Calculated properties

Formula; Space group; Theory; Remark; Formation energy from the elements [eV per atom]
Ni3SeO6; R3; PBEsol; not the ground state; -0.67